First-principles data

DFT (LDA) run on Rb2CaMgAs2 (P-4m2) (remark: without LO-TO splitting) finished: top optical phonon = 258 cm-1
DFT (r2SCAN) run on rhombohedral CuLuO2 (R-3m), +2% biaxial strain in the (10-10) plane, other dimensions held (remark: without LO-TO splitting) finished: top optical phonon = 647 cm-1